First-principles data

formula & case & method & remark & result \\
\hline
NO on AlN(0001), top Al atoms three-quarters NH$_{2}$-terminated and one-quarter NH$_{3}$-terminated & adsorbed as the whole molecule, 1.00 per square nanometre & r2SCAN+rVV10 & the slab has an unscreened polarization field & surface deformation energy 0.02 eV; adsorbate distortion energy 0.00 eV; interaction energy between the deformed adsorbate and the deformed surface -0.26 eV; non-local van der Waals contribution to the adsorption energy -0.09 eV; ΔZPVE upon adsorption 0.02 eV; maximum adsorbate vibrational wavenumber (harmonic approximation) 1857 cm^-1 \\
OH/NH-covered β-Si$_{3}$N$_{4}$(0001), with 6.0 OH nm⁻² and 6.0 NH nm⁻² & reaction O-H* + Ru(tmm)(CO)3 → O-Ru(CO)3(tmm·H)* (Ru(tmm)(CO)3 = tricarbonyl(trimethylenemethane)ruthenium) at a full inhibitor layer of bis(dimethylamino)dimethylsilane (bound by SiMe2(NMe2)2 + H* → SiC4H12N* + C2H7N; 2.0 per nm²), lateral cell area: 1.50 nm² & ωB97M-V//r2SCAN+rVV10 & not checked against measurements; a structure isn't fully relaxed; from a constrained structure, not a true saddle; the slab has a lower form & apparent barrier (transition state vs. separated reactants) 3.63 eV; energy barrier with respect to the adsorbed state 4.04 eV; change in transition-state energy due to the inhibitor (inhibited − uninhibited, most favorable site on each) 2.80 eV \\